Computed values

Formula, Symmetry, System, Theory, Remark, Result
monoclinic HfO2, P21/c, "complex formed by Ti substituting for Hf and a N interstitial defect (Ti_Hf–N_i), M_tot = 0 μ_B at q = +3, M_tot = 1 μ_B at q = +2, metastable state at q = +2", hybrid DFT (HSE06), it has rearranged away from the named sites; the host also self-traps holes; such values missed their lab check, emission width at 0 K (hole capture at charge +2) 0.54 eV
amorphous In-Ga-Zn oxide (In:Ga:Zn = 2:1:3), -, "11 O atoms (those within 4 Å of the defect) at an O vacancy (charge +2; the missing O was bonded to 1 Ga and 2 Zn; nearest metals Zn at 2.0 Å, Ga at 2.4 Å, Zn at 2.7 Å, Zn at 2.8 Å and Ga at 3.3 Å)", DFT (r2SCAN), "not checked against measurements; a learned potential made the glass; includes a lasting rearrangement of the glass; without the cell's charged background, about 0.2 eV higher per unit of positive charge", mean initial-state O 1s binding-energy shift (relative to the same atoms without the defect) 0.23 eV
a single Ge adatom on Cu(110), -, -, transition-state theory on PBEsol with r²SCAN+rVV10's prefactor, "the same calculation in r2SCAN+rVV10 missed its lab check on barriers; the prefactor is assumed, and may be tenfold off", rate per path of exchange with a surface atom (25 °C) 840000 s⁻¹; rate per path of exchange with a surface atom (100 °C) 1.7e+07 s⁻¹; rate per path of exchange with a surface atom (250 °C) 5.1e+08 s⁻¹; rate per path of exchange with a surface atom (400 °C) 3.3e+09 s⁻¹
zircon-type HfSiO4, -, "complex formed by P substituting for Si and a H interstitial defect (P_Si–H_i), defect charge -1, electron spin 1/2, point symmetry ~C1", r²SCAN on HSE06 geometries, this charge is never the stable one, net spin on all the H atoms 0.08 electrons; net spin on all the Hf atoms 0.08 electrons; net spin on all the O atoms 0.37 electrons; net spin on all the P atoms 0.44 electrons; net spin on all the Si atoms 0.03 electrons
α-cristobalite SiO2(101) with 4.9 single silanols per nm², -, "N atom (in CH6AlN2; bonded to 2 H and N, and to Si of the surface) of the adsorbed product of the step O-AlMe2* + N2H4 → O-AlMe(NHNH2)* + CH4 (earlier: AlMe3 monomer binds at O-H and loses Me as CH4), coverage 0.61 per nm²", PBEsol ΔSCF on r²SCAN+rVV10 geometries, "its lab check passed, but had no case like this; the product may have lower forms", "core-level N 1s binding energy (from the vacuum level of the adsorbate-free surface, calibrated to one measured line) 407.14 eV"
Pt, Fm-3m, "step running along the [010] direction on the (100) facet, non-reconstructed (301) vicinal slab, 1 ML step height, 5.9 Å terrace width", RPBE on rescaled PBEsol geometries, such dipoles came out smaller than the few measured ones, step dipole moment per period (positive if it lowers the work function) 0.153 D
amorphous Al2O3 film surface carrying 7.2 fluorine atoms per nm², -, "ligand transfer F* + SiCl3(CH3) → Cl* + SiFCl2(CH3), which hands Cl to a top Al atom (originally bonded to 2 O and 2 F), 1.11 nm² slab cell", RPBE//r²SCAN+rVV10, "r2SCAN+rVV10 missed its lab check on barriers; a more strongly bound state lies off this path; one patch of a glass that a learned potential made; the barrier may be largely the molecule's release from another site; the surface is metastable, as it has a lower form", "overall barrier (largest rise from any state to a later one, desorption included) 0.81 eV"
transition state of the gas-phase protolysis Mo((CH3)3CN)2Cl2 + CH3OH → Mo((CH3)3CN)2(CH3O)Cl + HCl, -, singlet-state reaction, ωB97X-D3(BJ), -, H-Cl distance (forming bond) 1.45 Å; H-Cl Mayer bond order (forming bond) 0.66
diffusion of the pair of substitutional Al and a vacancy on Si sites in bulk C11b WSi2, -, -, RPBE, not checked against measurements, migration barrier 0.61 eV
IrSi, Pnma, "S at a vacancy trap on the Ir sublattice, S with 4 Si and 1 Ir neighbors, including Ir vacancy formation, chemical potentials from gaseous S2 for S and the pure element for Ir", r²SCAN+rVV10 on rescaled r²SCAN geometries, not checked against measurements, solution energy (without zero-point energy) 1.71 eV; solution energy (with zero-point energy from r2SCAN) 1.75 eV
Ti on Nb's site in amorphous Ni60Nb40, -, mean over sites, DFT (r2SCAN), a learned potential made the glass, Bader charge of Ti 1.28 e; Bader volume of Ti 10.8 Å³; magnetic moment of Ti 0.1 μB; distance from Ti to its nearest atom 2.54 Å
the reaction cyclo[CH(SiI)CHCHCHCH]* → cyclo[CH(Si)CHCHCHCH]* + I* on Sc/Si-terminated ScSi(010) (axes c < a < b), -, -, harmonic transition-state theory on rev-vdW-DF2, this method missed its lab check on barriers, "log10 of the forward rate constant in s⁻¹ (200 °C) 11.4; log10 of the forward rate constant in s⁻¹ (300 °C) 11.5; log10 of the forward rate constant in s⁻¹ (400 °C) 11.6; log10 of the backward rate constant in s⁻¹ (300 °C, per site at unit coverages) -3.0"
interstitial oxygen near the HfSiO4/Si(001) heterointerface, -, "0.8 Å into the amorphous HfSiO4 from interface 2, the lower (001) face of Si against HfSiO4, bonded to 2 Hf at charge 0, bonded to 1 Hf + 1 Si at charge -2", TASK, one site in one model; shallow levels aren't counted; includes a wider rearrangement of the stack; the defect moves or rebonds away from this site; its depth differs with its charge, stable charge with the Fermi level at the VBM of Si 0.00 e; stable charge with the Fermi level at the CBM of Si -2 e
gas-phase dissociation Ti(OMe)4(OMe2)⁺ → Ti(OMe)4⁺ + Me2O, -, -, ωB97M-V//ωB97X-D3(BJ), not checked against measurements, dissociation energy at 0 K 1.10 eV
AlN, -, "aluminum–nitrogen divacancy (V_Al–V_N), total magnetization (μB): 1 for q = -1, 0 for q = -2", DFT (r2SCAN), such values missed their lab check, "relaxation energy (charge -1, from the geometry of charge -2) 0.62 eV; Huang Rhys factor (charge -1, from the geometry of charge -2) 13; effective phonon energy (charge -1, along the -1/-2 configuration coordinate) 37 meV; relaxation energy (charge -2, from the geometry of charge -1) 1.14 eV; Huang Rhys factor (charge -2, from the geometry of charge -1) 23; effective phonon energy (charge -2, along the -1/-2 configuration coordinate) 45 meV"
amorphous indium-zinc oxide (2:1 In:Zn), -, "Zn atom (bonded to 4 O; 3.67 Å from the defect) at an O vacancy holding one H (charge +1; as H on metal; the missing O was bonded to 1 In and 2 Zn; nearest metals Zn at 1.9 Å, In at 1.9 Å, Zn at 2.4 Å, In at 3.4 Å and In at 3.5 Å)", LAK on r²SCAN geometries, such values missed their lab check; a learned potential made the glass, quadrupole coupling C_Q of ⁶⁷Zn 17.8 MHz
"a-SiOₓ (x = 1.75, Si40O70 model)", -, "reaction Si-O + HCl → Si-Cl + H-O of one molecule with one Si-O bond, one site chosen for a low TS energy: bond length 1.65 Å, Si under attack bound to 3 O and 1 Si, departing O bound to 2 Si, ∠Si–O–Si = 135°", PBE0-D3(BJ) on r²SCAN+rVV10 geometries, not checked against measurements; the glass is a bond-switching model, energy of the molecule beside the bond before it reacts (relative to the free gas and the empty glass) -0.30 eV
a bilayer of GaSe-type GaInSe2 (Se-In-Ga-Se from the bottom) on SnSe2 in AbC BccB stacking, -, "sites lettered from the bottom, anions in capitals, strained to a common lattice", HSE06-D3(BJ) on r²SCAN+rVV10 geometries, "not checked against measurements; sensitive to the layer spacing, which this method didn't relax", energy relative to AbC AbbA stacking 6.09 meV per unit cell
beta-Ga2O3, C2/m, "complex formed by Be substituting for Ga and In substituting for Ga (Be_Ga–In_Ga), charge 0, spin 1/2, on the Ga site with 4 O at a mean 1.84 Å and the Ga site with 6 O at a mean 2.00 Å, about C1 symmetry, nucleus: O with 3 Ga at 1.85 to 1.94 Å, 2.77 Å from the atom with the most spin", r²SCAN on HSE06 geometries, in a test radical the isotropic part was over 25% off the all-electron value, isotropic ¹⁷O hyperfine coupling a -3.08 MHz; axial ¹⁷O hyperfine coupling b (A∥ = a + 2b) -4.33 MHz
amorphous In-Ga-Zn-O (In:Ga:Zn = 1:1:2), -, "Zn atom (bonded to 4 O; 2.82 Å from the defect) at an O vacancy (charge 0; the missing O was bonded to 1 In and 2 Zn; nearest metals Zn at 1.6 Å, Zn at 1.6 Å, In at 2.1 Å, Zn at 2.8 Å and In at 3.0 Å)", LAK on r²SCAN geometries, such values missed their lab check; a learned potential made the glass, quadrupole coupling C_Q of ⁶⁷Zn 16.7 MHz
ordered Hf0.5Zr0.5O2, Cmmm, Mn interstitial defect (Mn_i), hybrid DFT (HSE06), a lower state may be missing; less sure for a partly filled d or f shell; the host's gap may be too narrow; this method missed its lab check, transition level above valence band (+4/+3) 1.37 eV; transition level below conduction band (+4/+3) 3.99 eV; transition level above valence band (+3/+2) 2.66 eV; transition level below conduction band (+3/+2) 2.70 eV; transition level above valence band (+2/+1) 4.15 eV; transition level below conduction band (+2/+1) 1.21 eV
[Fe(C3H4N2)(H2O)5]^2+ + C3H4N2 <=> [Fe(C3H4N2)2(H2O)4]^2+ + H2O (aqueous), -, "ligand, in any protonation state: pyrazole", ωB97M-V/SMD//B3LYP-D4 with 12 explicit outer waters, this method missed its lab check; the method's mean absolute error on like measurements is 2.5 log units, log10 of the binding constant at 25 °C 0.8; standard Gibbs energy of reaction at 25 °C -4.3 kJ/mol
bare (110)-oriented surface of rutile-structured TiO2, -, "surface Ti atom (bonded to 5 O, and to S of the adsorbate; 1.0 Å below the adsorbate-free surface's top heavy atom) beside the adsorbed product of the step H2S → SH* + H* (H2S dissociates at a bond to H), θ = 0.87 nm⁻²", r²SCAN on r²SCAN+rVV10 geometries, the product may have lower forms, "Bader charge of Ti (ground state) 2.23 e; Bader charge of Ti (with the core hole, counting its charge) 1.99 e"
amorphous In-Ga-Zn-O (In:Ga:Zn = 3:2:1), -, "In atom (bonded to 6 O at 2.04 to 2.31 Å), defect-free, melt-quenched sample 4", r²SCAN with semicore states, "such values missed their lab check, which had only other elements; a learned potential made the glass", quadrupole coupling C_Q of ¹¹⁵In 103 MHz
the reactant complex of the gas-phase ligand exchange TiHI3 + AlH3 → TiH2I2 + AlH2I, -, singlet, ωB97M-V//ωB97X-D3(BJ), not checked against measurements, enthalpy at 298 K relative to the separated reactants -129.5 kJ/mol
additional O atom in a-W64B20N16, -, "in one cell, at the highest saddle of the easiest endless path, with nearby atoms W 1.97, W 2.02, W 2.05, W 2.36 Å away, without zero-point energy", DFT (r2SCAN), not checked against measurements; for H in metallic glasses such barriers are mostly above the measured ones; a learned potential made the glass, "activation energy of permeation (per atom, from triplet O2 gas) -0.22 eV; activation energy of diffusion 2.15 eV"
V on Si's site with added H near the interface of nitrided SiO2 on the polar faces of 4H-SiC, -, "3.1 Å into the 4H-SiC from interface 1, the Si face, (0001), of 4H-SiC against nitrided SiO2", hybrid DFT (HSE06), one site in one model; not checked against measurements, transition level above valence band of 4H-SiC (+2/+1) 0.68 eV; transition level above valence band of 4H-SiC (+1/0) 1.31 eV; transition level above valence band of 4H-SiC (0/-1) 2.25 eV; transition level above valence band of 4H-SiC (-1/-2) 2.33 eV
GaN, -, "Pb substituting for Ga (Pb_Ga), charge 0, spin 1/2, about C3v symmetry, nucleus: N with 3 Ga at 1.92 to 1.93 Å and 1 Pb at 2.23 Å, 3.66 Å from the atom with the most spin, mean of 3 alike", hybrid DFT (HSE06), -, principal ¹⁴N hyperfine value (smallest in size) 43.8 MHz; principal ¹⁴N hyperfine value (middle in size) 43.9 MHz; principal ¹⁴N hyperfine value (largest in size) 70.3 MHz; core-polarization part of the isotropic ¹⁴N hyperfine coupling -8.25 MHz
monoclinic ZrO2, -, "C interstitial defect (C_i), M_tot = 1 μ_B at q = -1, M_tot = 0 μ_B at q = -2, metastable state at q = -1", HISS, "one charge is never the lowest (negative U); the host also self-traps holes; from an extrapolated curve; such barriers missed their lab check, and real ones can be far lower", classical capture barrier from the configuration-coordinate curves (hole capture at charge -2) 1.90 eV
bare Al(111), -, "reaction Cl* + SiH3* → SiH3Cl (ligand's removal by a reducing agent's fragment; following SiH3Cl → SiH3* + Cl*; the grafted Si is bonded to one Al of the surface), 1.10 nm² cell", RPBE//r²SCAN+rVV10, not checked against measurements, activation barrier 1.15 eV
H_O point defect in a-HfO2 sandwiched by Ru(0001) contacts, -, "3-fold Hf-coordinated site in a-HfO2, 9.0 Å from the electrode's outermost plane at interface 1, 10.5×10¹³ cm⁻²", DFT (r2SCAN), one site in one model; includes another atom's leaving its site; another charge is nearly as low, "charge state at the electrode's Fermi level 3 e; number of Bader electrons that the electrode gains from the defect 1.15; Bader charge of the H atom 0.61 e; length of the H atom's shortest bond, to O 0.990 Å"
"H-terminated Ge(100)-(2×1), one H per dimer atom, after substituting Br for 4.7 H per nm²", -, "reaction H(surface) + 1/2 Br2(g) → Br(surface) + 1/2 H2(g), 1.28 nm² slab cell", HSE06//r²SCAN+rVV10, r2SCAN+rVV10 missed its lab check on metals, mean reaction energy (from zero up to this coverage) -1.16 eV